Simulation summary

wurtzite OZn (P6_3mc), substitutional Li on the Zn site paired with interstitial Li, charge 0, atom: Li with 4 O at 1.82 to 2.04 Å, 1 Li at 2.07 Å and 3 Zn at 2.45 to 2.54 Å, part of the defect; r²SCAN ΔSCF (remark: such values missed their lab check, which had only other elements); Li 1s XPS chemical shift vs. Li on the Zn site (q = -1) 1.16 eV; initial-state component of the Li 1s XPS chemical shift, referenced to lithium substituting for zinc in the -1 charge state 1.43 eV; core-hole screening contribution to the Li 1s binding-energy shift with respect to substitutional Li_Zn with charge -1 -0.27 eV
an extra N atom in amorphous Ti37Al27C36, mean over cells, most stable site half filled in equilibrium with ideal N2 gas; PBEsol on rescaled r²SCAN geometries (remark: not checked against measurements; the glass itself settled at a site, which makes this unsure; a cell of the glass isn't fully settled; a most stable site has a host atom moved to another place, and a lower one may have been missed; a learned potential made the glass); log₁₀ P (gas pressure P in bar) at 25 °C -73.5; log₁₀ P (gas pressure P in bar) at 100 °C -56.9; log₁₀ P (gas pressure P in bar) at 400 °C -27.6
β-Ga2O3, substitutional Be on the Ga site paired with substitutional S on the O site, in its lowest form at each charge; r²SCAN (remark: its two charges lie on unlike sites or axes; not checked against measurements); trap level Et − Ev (+3/+1) 0.82 eV; pressure dependence of the (+3/+1) level above EV, d(ET − EV)/dP -24 meV/GPa; linear pressure coefficient of E_CBM − ε(+3/+1) 69 meV/GPa
amorphous In-Ga mixed oxide with a molar In-to-Ga ratio of 1:5, Ga atom (neighbours O at 1.82, 1.83 and 1.86 Å; H at 1.61 Å; nearest metal Ga at 3.02 Å; 1.61 Å from the defect) at an O vacancy holding one H (charge +1; as H on metal; the missing O was bonded to 1 In and 2 Ga; nearest metals Ga at 1.7 Å, In at 2.1 Å, Ga at 2.3 Å, Ga at 3.2 Å and Ga at 3.4 Å); HSE06 on r²SCAN geometries (remark: such values missed their lab check; a learned potential made the glass); C_Q(⁷¹Ga) -17.8 MHz; quadrupole asymmetry parameter η 0.77
gaseous Te(NEt2)(OH), name: (diethylamido)(hydroxo)tellurium; G0W0@ωB97X-D3(BJ)//ωB97X-D3(BJ) (remark: not checked against measurements); binding energy of the occupied level numbered 14 from the HOMO, degenerate sets counted once 16.2 eV; binding energy of the occupied level numbered 15 from the HOMO, degenerate sets counted once 18.4 eV; binding energy of the occupied level numbered 16 from the HOMO, degenerate sets counted once 20.6 eV; binding energy of the occupied level numbered 17 from the HOMO, degenerate sets counted once 20.6 eV; binding energy of the occupied level numbered 18 from the HOMO, degenerate sets counted once 23.1 eV; binding energy of the occupied level numbered 19 from the HOMO, degenerate sets counted once 24.4 eV
MgZnO2 (Pmc21) with Cl on 3.12% of the O sites (1.3×10²¹ cm⁻³), ordered alloy, periodic array of neutral dopants, site beside 2 Mg and 2 Zn, at the undoped r2SCAN lattice, site symmetry m, no spin-orbit coupling; HSE06 on r²SCAN geometries (remark: this method missed its lab check; another form is close in energy, and other methods may prefer it); Burstein–Moss shift ΔEBM (undoped host, rigid bands, same electron concentration) 1.117 eV; electron effective mass from the plasma frequency (undoped host, rigid bands, same n) 0.488 m_0; unscreened free-carrier plasma energy from rigid filling of the undoped host's conduction bands to the same electron concentration 1.93 eV
w-AlN, substitutional Hf on the Al site paired with substitutional Zn on the Al site, charge -1, spin 1/2, about Cs symmetry; HSE06; sum of Al atomic spin populations 0.35 electrons; sum of Hf atomic spin populations 0.33 electrons; sum of N atomic spin populations 0.32 electrons; sum of Zn atomic spin populations 0.00 electrons
2-atom Rh cluster on hydroxylated monoclinic HfO2(-111), with 2.3 terminal OH and 2.3 bridging OH per nm², lowest form found, unreacted with the surface; rev-vdW-DF2 (remark: the same calculation in r2SCAN+rVV10 missed its lab check; rests on an intact structure that is metastable against reacting with the surface); E_f/atom, referenced to the bulk metal 2.85 eV; per-atom atomisation energy of the adsorbed cluster into gas-phase atoms, leaving the clean slab 3.26 eV
C-for-N substitution near the interface of pseudomorphic Al0.25Ga0.75N on GaN(0001), 4.2 Å into the GaN from interface 1, the Ga face, (0001), of GaN against Al0.25Ga0.75N; HSE06 (remark: one site in one model; shallow levels aren't counted); most stable defect charge state with the Fermi energy at the valence-band maximum of GaN 1 e; q (EF at GaN CBM) -1 e
adsorbed AlHI2 on θ-CuAl2(101) with mixed Al/Cu termination; optB88-vdW//rev-vdW-DF2 (remark: the same calculation in rev-vdW-DF2 missed its lab check on binding energies); free energy of adsorption with harmonic vibrational contributions at 200 °C and 10 Pa -0.46 eV; free energy of adsorption with harmonic vibrational contributions at 300 °C and 10 Pa -0.20 eV; free energy of adsorption with harmonic vibrational contributions at 400 °C and 10 Pa 0.05 eV
cubic AlSc (Pm-3m), substitutional Pd on the Sc site, rich limits set by the pure elements or spontaneous vacancies, ignoring other compounds; optB86b-vdW on r²SCAN geometries (remark: not checked against measurements; may not be converged with the cell's size); solution energy of Pd under Sc-rich conditions, relative to bulk Pd -0.44 eV; solution energy of Pd under Al-rich conditions, relative to bulk Pd -1.39 eV
periodically repeated stack of (100)-oriented TiO2 and SnO2 layers on a common anatase lattice, 2 and 1 cation planes in turn, stress-free, space group Imma, the ideal anatase cell's axes; PBEsol on r²SCAN+rVV10 geometries (remark: not checked against measurements); mean Z*aa(O) -2.77 e; average Born dynamical charge of O along b -2.72 e; mean Z*cc(O) -2.56 e
monoclinic ZrO2 (P21/c), Mn on Zr's site, charge 0, spin 3/2, about C1 symmetry, nucleus: O with 1 Mn at 2.03 Å and 3 Zr at 2.18 to 2.29 Å, 2.03 Å from the atom with the most spin; HSE06; isotropic ¹⁷O hyperfine constant A_iso 1.11 MHz; ¹⁷O anisotropic hfi parameter (A∥ − a)/2 2.10 MHz; ¹⁷O nuclear quadrupole coupling e²Qq/h -3.55 MHz; η 0.19; Voronoi atomic spin population ρ -0.022 electrons; s contribution to the site's PAW-sphere spin magnetisation -0.001 electrons
clean Pd(111) surface, surface Pd atom (bonded to 9 Pd, and to O of the adsorbate; level with the adsorbate-free surface's top heavy atom) beside intact adsorbed hexafluoroacetylacetone (enol), coverage 0.95 per nm²; r²SCAN ΔSCF on r²SCAN+rVV10 geometries (remark: its lab check passed, but had no case like this); Pd 3d5/2 BE (vs. EF, one-point calibration to experiment) 335.14 eV; Pd 3d5/2 BE shift from the substrate signal 0.05 eV; initial-state component of the Pd 3d5/2 binding energy shift with respect to the substrate line 0.03 eV; Pd 3d5/2 XPS shift due to final-state effects, measured from the substrate's own peak 0.02 eV
isolated Co adatom on Os(0001) at an A step (square microfacet); transition-state theory on RPBE with r²SCAN+rVV10's prefactor (remark: the same calculation in r2SCAN+rVV10 missed its lab check on barriers); edge-diffusion jump rate per path along the base of the step at 25 °C 0.00018 s⁻¹; edge-diffusion jump rate per path along the base of the step at 100 °C 0.39 s⁻¹; edge-diffusion jump rate per path along the base of the step at 250 °C 2500 s⁻¹; edge-diffusion jump rate per path along the base of the step at 400 °C 310000 s⁻¹
bare GaAs(110), surface Ga atom (bonded to 3 As, and to C of the adsorbate; 0.2 Å below the adsorbate-free surface's top heavy atom) beside intact adsorbed AlEt3, coverage 0.74 per nm²; PBEsol ΔSCF on r²SCAN+rVV10 geometries (remark: its lab check passed, but had no case like this; partly dissociated, with a bond stretched by over 18%); Ga 2p3/2 BE shift from the substrate signal -0.39 eV
corundum (Al2O3), substitutional C on the O site paired with substitutional Si on the Al site, charge +1, spin 1, about C1 symmetry, nucleus: O with 4 Al at 1.86 to 1.99 Å, 2.68 Å from the atom with the most spin; DD-PBE0 on HSE06 geometries; isotropic ¹⁷O hyperfine constant A_iso -12.5 MHz; ¹⁷O anisotropic hfi parameter (A∥ − a)/2 -3.41 MHz; ¹⁷O nuclear quadrupole coupling e²Qq/h 2.19 MHz; Voronoi atomic spin population ρ 0.041 electrons
Ga vacancy near the Al2SiO5/GaN(0001) interface, 3.5 Å into the GaN from interface 1, the Ga face, (0001), of GaN against Al2SiO5, at a site bonded to 4 N; TASK (remark: one site in one model; shallow levels aren't counted; the defect moves or rebonds away from this site; includes a wider rearrangement of the stack); most stable defect charge state with the Fermi energy at the valence-band maximum of GaN 4 e; q (EF at GaN CBM) -3 e
polar orthorhombic Hf0.5Zr0.5O2 (S.G. 29, Pca21), 1.56% O site vacancies, uncompensated, clamped to the polar phase's (111) plane at +2% biaxial strain, in its own lowest orientation, one quasi-random Hf16Zr16O63 cell; GGA-PBEsol (remark: not checked against measurements); energy relative to the polar orthorhombic Pca2_1 film 0.0 meV per formula unit
the reaction Ti(CH3)Cp2* → Ti(CH3)(Cp)* + (Cp)* on Si/Ti-terminated C54-TiSi2(131) (axes a < b < c); rev-vdW-DF2 (remark: this method missed its lab check; an adsorbate's ring lies on the surface, and has nearly left its metal); forward activation barrier from the adsorbed reactant 0.17 eV
antipolar orthorhombic (Pbca) Hf0.5Zr0.5O2 where Mg occupies 3.12% of the cation sites and the O sublattice has 1.56% compensating and 1.56% uncompensated vacancies, stress-free, one quasi-random Zr16Hf15MgO62 cell; r²SCAN (remark: not checked against measurements); ΔE vs. Pca2_1 -8.0 meV per formula unit
product complex of the gas-phase protolysis Rh(EtCp)(CO)2 + CH3SH → Rh(CH3S)(CO)2 + EtCpH, singlet; EtCpH: 1-ethylcyclopentadiene; PBE0-D3(BJ)//ωB97X-D3(BJ) (remark: not checked against measurements); H − H(separated reactants) at 298 K 5.2 kJ/mol
Si0.5Ge0.5(100), with OH on each dimer's Si and H on its Ge, on alternate sides of the row, Si atom (in SiH3; bonded to 3 H, and to O of the surface) of reacted Si2H6 (split into SiH3 (on Si) and H4OSi (with OH from the slab, with no bond to the surface)), coverage 0.82 per nm²; r²SCAN ΔSCF on r²SCAN+rVV10 geometries (remark: not checked against measurements; one random arrangement of the alloy; other products may be lower); Si 2p3/2 binding energy shift relative to Si bonded to 3 H and Si in gas-phase Si2H6 -0.05 eV; Si 2p3/2 chemical shift in the initial-state approximation, referenced to silicon bonded to 3 H and one Si in the free Si2H6 molecule 0.57 eV; ΔBE_final-state(Si 2p3/2) vs. Si bonded to 3 H and Si in Si2H6(g) -0.62 eV
amorphous InGaZnO_x (In/Ga/Zn molar ratio 1/2/1), Ga atom (with a share of the trapped electrons; neighbours O at 1.88, 1.89 and 1.92 Å; nearest metal Zn at 2.35 Å; 3.81 Å from the defect) at interstitial H (charge -1; as a hydroxyl; nearest metals Ga at 2.2 Å, Zn at 2.4 Å, Zn at 2.5 Å, Ga at 2.5 Å and Zn at 2.6 Å); r²SCAN (remark: such values missed their lab check; a learned potential made the glass; metals trap two of the electrons, and in HSE06 such forms are almost never as stable as charge +1; includes a lasting rearrangement of the glass); C_Q(⁷¹Ga) -20.6 MHz; quadrupole asymmetry parameter η 0.48
surface reaction IrCl(CO)3_ads → Ir(CO)3_ads + Cl_ads on Ir(111) with 5.8 × 10¹⁴ cm⁻² of preadsorbed NH, 1.03 nm² cell; optB88-vdW//rev-vdW-DF2 (remark: the same calculation in rev-vdW-DF2 missed its lab check on clean surfaces' barriers; a bond is so stretched that an adsorbate may be little more than its pieces; the layer rearranges into a higher form than its reference, and a lower one may exist; the saddle has no imaginary mode on a rigid slab); forward activation barrier from the adsorbed reactant 0.39 eV
the reactant complex of the gas-phase abstraction Nb(CH3O)5 + O → Nb(CH3O)4(HCHO) + OH, triplet; ωB97M-V//ωB97X-D3(BJ) (remark: not checked against measurements); H − H(separated reactants) at 298 K -58.8 kJ/mol
gas-phase reaction MoOCl4 + Si(OCH3)(OSiH3)3 → Mo(OSi(OSiH3)3)(CH3O)Cl4, second reactant: a molecular model of a methoxy group; surface modeled: silica; ωB97X-D3(BJ) (ωB97X-V for some structures); molar activation entropy from infinitely separated reactants along the singlet reaction path at 1 bar and 298 K -229.2 J/(mol K); ZPE(TS) − ΣZPE(isolated reactants) for the singlet path 4.1 kJ/mol
reaction Ru(PhEt)(chd)* → Ru(chd)* + PhEt* on Ru(10-15) precovered with 5.9 NH per nm², 1.69 nm² cell, PhEt: ethylbenzene, chd: 1,3-cyclohexadiene; harmonic transition-state theory on r²SCAN+rVV10//rev-vdW-DF2 (remark: the same calculation in rev-vdW-DF2 missed its lab check on clean surfaces' barriers; the layer rearranges into a higher form than its reference, and a lower one may exist; the search may have missed a lower arrangement of the layer; may be too fast, as any rise to the separated fragments isn't counted); log10 of the reactive sticking coefficient at 300 °C, neglecting site blocking by the layer 0.0
the reaction AlH(CH3)* → AlH* + CH3* on Al/Ru-terminated RuAl(110); RPBE//rev-vdW-DF2 (remark: this method puts whole depositions too far uphill); ΔrE for separately adsorbed species 1.08 eV
reaction NiCp(NO)(g) + 12/5 SiH2Cl2(g) → NiSi(s) + 4/5 CpH(g) + 7/5 SiCl2(g) + CO(g) + 2 HCl(g) + NH3(g); r²SCAN+rVV10//rev-vdW-DF2 (remark: this method missed its lab check, putting depositions too far uphill); electronic energy of reaction 1.05 eV; ΔG_rxn (200 °C, each gas at 1 bar) -0.87 eV; ΔG_rxn (300 °C, each gas at 1 bar) -1.28 eV; ΔG_rxn (400 °C, each gas at 1 bar) -1.69 eV
GaAs (F-43m) at a substitutional Hf doping level of 3.4×10²⁰ cm⁻³ (Ga-site dopant fraction x = 1.56%), periodic array of neutral dopants, at the undoped r2SCAN lattice, no spin-orbit coupling; LAK on r²SCAN geometries (remark: not checked against measurements); mean energy of the minority-spin Hf d level in the conduction band above the valence band edge 2.09 eV; E − EV at the bottom of the minority-spin Hf d conduction-band level 1.91 eV; E_top(Hf d, minority spin, in CB) − E_VBM 2.24 eV; occupation of the minority-spin Hf d state in the CB 0.0 %; Hf site projection of the spin-minority Hf d-derived conduction-band state 41 %
aqueous Zr–N bond scission via acid hydrolysis with H3O⁺ in a Zr(OH)3-NHZr(OH)3 cluster representing the oxidized surface of zirconium nitride, 3 further explicit waters, etchant at 1 mol/L, hydrolysis; LC-ωPBE-D3(BJ)/SMD//B3LYP-D4 (remark: this method missed its lab check; includes the metal's uptake of water; the metal may hold too few waters; forms with a further bridge, which can be much lower, were left out); ΔG‡ (Zr–N cleavage, 25 °C, vs. separated reactants) -118.4 kJ/mol; product-complex free energy at 25 °C, referenced to the free reactants -226.2 kJ/mol